crystal, space group, case, method, remark, result
B2 NiAl, "Pm-3m, cubic", "Ag at the Al position, 1 in 16", HSE, -, ΔE_sub 1.9 eV
Al3PAs2, "I-4m2, tetragonal", "neutral P self-interstitial, 30-atom cell, from the pure elements", AM05, doubtful: it includes the strain energy of another functional's geometry, formation enthalpy 3.0 eV
TaIrSi, Pnma, -, GGA-PBEsol, -, formation energy -0.9 eV/atom
rhombohedral As2Te3, -, "P at the As position, 1 in 14", PET-OMat-S+D3(BJ) (machine-learned potential), -, ΔE_sub 0.4 eV
RhNi3Al4, "P4/mmm, tetragonal", "(110) surface plane, 6.1 Å film", r²SCAN+rVV10, -, D(E) averaged from about 0.2 eV below to about 0.2 eV above EF 0.518 states/eV per atom
TaNb5C6, "P-3m1, trigonal", "S at the C position (site 3 of 3), 1 in 24", HISS, -, D(E) averaged from about 0.4 eV below to about 0.4 eV above EF 0.241 states/eV per atom
IrSn4, -, "slab cut parallel to the (100) plane, about 13 Å thick, with Ga for the outermost Sn", GGA-PBEsol, doubtful, D(E) averaged from about 0.2 eV below to about 0.2 eV above EF 0.547 states/eV per atom
WRh3, C2/m, "neutral N interstitial, 32-atom cell, Rh-rich", PET-OMat-S (machine-learned potential), -, formation enthalpy 0.9 eV